DFT results

TASK gives CoGa2Se4 (I-42m) (-0.75% biaxial strain in the (001) plane) a largest local magnetic moment (spin contribution) of 2.491 Bohr magnetons.